DFT results

compound  symmetry  case  functional  remark  result
HgZn<sub>2</sub>S<sub>2</sub>Se  Cm  -  LDA  -  formation energy -0.62 eV/atom
ordered Hf<sub>0.25</sub>Ti<sub>0.75</sub>O<sub>2</sub>  P2/m  -  GGA-PBE  -  volume 11.1 Å³/atom
ScGe<sub>2</sub>SbTe<sub>5</sub>  P3m1  P = 1 GPa  rev-vdW-DF2  -  calculated band gap 0.31 eV
ordered Sn<sub>0.125</sub>Si<sub>0.875</sub>C  Pm  shear strain of +1.5% between the [010] and [100] directions  LDA  -  calculated band gap 1.55 eV
PtOS  P3m1  -  GGA-PBE  doubtful: it includes the strain energy of another functional's geometry  formation energy -0.35 eV/atom
Sc<sub>2</sub>CdS<sub>4</sub> thiospinel  -  -  LDA  -  electron effective mass 0.21 m_e
Fe5Ni  Cmmm  +0.5% uniaxial strain along [100]  GGA-PBEsol  -  longest distance from Ni to its first shell of neighbours 2.413 Å; mean transverse strain -0.209 %
TiZrSeS<sub>3</sub>O<sub>2</sub>  -  2D sheet, under an in-plane biaxial strain of +4%  LDA  doubtful  electron affinity 4.82 eV